DFT results

With TASK, we obtain for LaBS3 (P21/m) a m_e* of 1.30 m_0.
Calculations on Rb₂AgAuH₆ (I4/mmm, tetragonal) with HISS yield a m_e* of 0.77 m_0.
Calculations on a 2D sheet of Ga₂SeS (R3m, rhombohedral) (1 ML) with rev-vdW-DF2 yield a m_e* of 0.19 m_0.
With rVV10, we obtain for a 2D sheet of Sn₃S₄Se₂ (R3, rhombohedral) (3-layer slab) a m_e* of 0.41 m_0.
With MS-PBEl, we obtain for NaLiRaSnSe₄ (I4̄, tetragonal) (remark: doubtful) a m_e* of 0.34 m_0.
Calculations on a 2D sheet of WMoS₃Se (Pm, monoclinic) (2-layer slab) with rev-vdW-DF2 (remark: doubtful) yield a m_e* of 0.47 m_0.
With TASK, we obtain for Tl₂HgSiTe₄ (I4̄2m, tetragonal) a m_e* of 0.19 m_0.
Calculations on Al6PAs5 (R3) with r2SCAN (remark: doubtful) yield a m_e* of 0.31 m_0.
Calculations on ZrS₃ (P2₁/m, monoclinic) with LDA yield a m_e* of 0.76 m_0.
With rVV10, we obtain for a sheet of Nb3SBr7 (P3m1) (1 layer) a m_e* of 2.28 m_0.
With BEEF-vdW, we obtain for SrIn₂N₂ (P6₃/mmc, hexagonal) a m_e* of 0.07 m_0.
Calculations on MgZnSi2O6 (C2/c) with r2SCAN yield a m_e* of 0.47 m_0.
With r2SCAN, we obtain for Ca₃Y₃As₂PS₃ (Cm, monoclinic) (remark: doubtful) a m_e* of 0.31 m_0.
Calculations on K₂MgZrS₄ (P2/m, monoclinic) with PBEsol yield a m_e* of 0.55 m_0.
Calculations on Zn₂ZrTi₂SnO₁₀ (Cm, monoclinic) with BLYP yield a m_e* of 3.97 m_0.
Calculations on InGa3Al4Sb4As4 (P1) with r2SCAN yield a m_e* of 0.09 m_0.
With mBEEF, we obtain for Mg₅VO₆ (C2/m, monoclinic) a m_e* of 0.36 m_0.
With r²SCAN+rVV10+SOC, we obtain for HfSnPtS6 (P312) a m_e* of 0.93 m_0.
With r²SCAN+D3(BJ), we obtain for a sheet of WMoSSe3 (P21/m) (4 layers) a m_e* of 1.19 m_0.
With r²SCAN+D3(BJ), we obtain for HfPt4S4Se6 (Cm) a m_e* of 0.50 m_0.
With PBEsol, we obtain for Mg₆SeS₅ (Pm, monoclinic) a m_e* of 0.24 m_0.
Calculations on SrAuSbTe₃ (P2₁/m, monoclinic) with mTASK yield a m_e* of 0.28 m_0.
With rev-vdW-DF2, we obtain for a sheet of HfSHBr (R3m) (1 layer) a m_e* of 1.91 m_0.
Calculations on MgTe (Cmc2₁, orthorhombic) with TASK (remark: doubtful) yield a m_e* of 0.39 m_0.
Calculations on Ba₂PN₃ (Cmcm, orthorhombic) with PBEsol yield a m_e* of 0.54 m_0.
With rev-vdW-DF2, we obtain for a 2D sheet of HfSeH₂ (R3̄m, rhombohedral) (2-layer slab) a m_e* of 0.66 m_0.
With SCAN, we obtain for CaBi2O6 (P-31m) a m_e* of 0.35 m_0.
With rVV10, we obtain for HfP₂O₆F₂ (P3̄m1, trigonal) a m_e* of 0.91 m_0.
With HISS+SOC, we obtain for CdZn4S3Te2 (Imm2) a m_e* of 0.18 m_0.
Calculations on Cs₂PbF₂Cl₂ (I4/mmm, tetragonal) with N12-SX yield a m_e* of 0.58 m_0.
Calculations on Re₂S₃Se (P1̄, triclinic) with LDA yield a m_e* of 0.62 m_0.
With r2SCAN, we obtain for a 2D sheet of In₂AlGaS₃Se a m_e* of 0.28 m_0.